Calculated properties

[DFT (r2SCAN)] monoclinic Al5Ni2La4 in P2/m, monoclinic: elastic constant C46 = -0.2 GPa
[DFT (r2SCAN)] monoclinic Ga4Y5 in C2/m, monoclinic: elastic constant C46 = -2.0 GPa
[DFT (r2SCAN)] antifluorite Li2Te in Fm-3m: elastic constant C11 = 49.1 GPa, elastic constant C12 = 15.6 GPa, elastic constant C44 = 22.4 GPa
[r²SCAN+rVV10] monoclinic C10H5BrCl2N2 in P21, monoclinic: elastic constant C11 = 30.2 GPa, elastic constant C12 = 7.5 GPa, elastic constant C13 = 6.9 GPa, elastic constant C22 = 19.7 GPa, elastic constant C23 = 6.4 GPa, elastic constant C33 = 26.7 GPa
[DFT (r2SCAN)] cubic Cu5Pd5B2 in F-43m, cubic: elastic constant C11 = 260 GPa, elastic constant C12 = 153 GPa, elastic constant C44 = 65.3 GPa
[DFT (r2SCAN)] tetragonal CuYLa in I4mm, tetragonal: elastic constant C11 = 81.3 GPa, elastic constant C12 = 27.9 GPa, elastic constant C13 = 34.5 GPa, elastic constant C33 = 62.8 GPa, elastic constant C44 = 20.6 GPa, elastic constant C66 = 26.6 GPa
[r²SCAN+rVV10] In2S5 in Cc: elastic constant C11 = 61.9 GPa, elastic constant C12 = 15.1 GPa, elastic constant C13 = 23.7 GPa, elastic constant C22 = 43.8 GPa, elastic constant C23 = 25.2 GPa, elastic constant C33 = 43.8 GPa
[r²SCAN+rVV10] monoclinic CH4LiO3P in P21/c, monoclinic: elastic constant C44 = 12.7 GPa, elastic constant C55 = 5.8 GPa, elastic constant C66 = 6.0 GPa, elastic constant C15 = -0.4 GPa, elastic constant C25 = -1.4 GPa, elastic constant C35 = -1.7 GPa
[DFT (r2SCAN)] orthorhombic Cr2N in Pbcn, orthorhombic: elastic constant C44 = 112 GPa, elastic constant C55 = 176 GPa, elastic constant C66 = 117 GPa
[DFT (r2SCAN)] monoclinic Cs3Sn2S2O8Cl3 in C2/m, monoclinic: elastic constant C46 = 2.0 GPa
[r²SCAN+rVV10] GaCsS2-mC16 in C2/c, monoclinic: elastic constant C44 = 4.0 GPa, elastic constant C55 = 14.8 GPa, elastic constant C66 = 10.2 GPa, elastic constant C15 = -6.0 GPa, elastic constant C25 = 0.0 GPa, elastic constant C35 = -11.4 GPa
[DFT (r2SCAN)] monoclinic InZnIrCa in C2/m, monoclinic: elastic constant C11 = 87.6 GPa, elastic constant C12 = 38.8 GPa, elastic constant C13 = 35.4 GPa, elastic constant C22 = 116 GPa, elastic constant C23 = 77.1 GPa, elastic constant C33 = 93.5 GPa
[DFT (r2SCAN)] orthorhombic AlRu6Ti5 in Immm, orthorhombic: elastic constant C11 = 377 GPa, elastic constant C12 = 127 GPa, elastic constant C13 = 185 GPa, elastic constant C22 = 434 GPa, elastic constant C23 = 127 GPa, elastic constant C33 = 378 GPa
[DFT (r2SCAN)] triclinic Ti3La2O9 in P-1, triclinic: elastic constant C11 = 239 GPa, elastic constant C12 = 117 GPa, elastic constant C13 = 92.7 GPa, elastic constant C22 = 157 GPa, elastic constant C23 = 95.8 GPa, elastic constant C33 = 215 GPa
[DFT (r2SCAN)] LaIrGeO in P4/nmm: elastic constant C11 = 197 GPa, elastic constant C12 = 89.2 GPa, elastic constant C13 = 72.1 GPa, elastic constant C33 = 104 GPa, elastic constant C44 = 43.2 GPa, elastic constant C66 = 87.5 GPa
[DFT (r2SCAN)] ZrAg9 in C2/m: elastic constant C11 = 154 GPa, elastic constant C12 = 102 GPa, elastic constant C13 = 73.8 GPa, elastic constant C22 = 132 GPa, elastic constant C23 = 95.5 GPa, elastic constant C33 = 148 GPa